Formula	Symmetry	Functional	Energy of formation [eV/atom]
trigonal SnGe₈Si₃	P3m1, no. 156	MACE-MPA-0 (machine-learned potential)	0.04